{"formula": "θ-aluminum(III) oxide", "sg": "C2/m, #12", "case": "oxygen divacancy, charge +1, spin 1/2, on the O site with 3 Al at a mean 1.83 Å and the O site with 3 Al at a mean 1.79 Å, about C1 symmetry, nucleus: Al with 5 O at 1.83 to 1.96 Å, 3.23 Å from the atom with the most spin", "xc": "r2SCAN on HSE06 geometries", "remark": "this charge is never the stable one; the isotropic part lacks core polarization", "²⁷Al Fermi contact coupling A_iso [MHz]": 35.9, "²⁷Al anisotropic hyperfine constant b (A∥ = a + 2b) [MHz]": 3.62}
{"formula": "wurtzite aluminium nitride", "sg": "P63mc, #186", "case": "tantalum replacing aluminum, charge +1, spin 1/2, about Cs symmetry, nucleus: Al with 4 N at 1.87 to 1.91 Å, 3.03 Å from the atom with the most spin", "xc": "r2SCAN on HSE06 geometries", "remark": "the isotropic part lacks core polarization", "²⁷Al Fermi contact coupling A_iso [MHz]": 41.3, "²⁷Al anisotropic hyperfine constant b (A∥ = a + 2b) [MHz]": 1.16}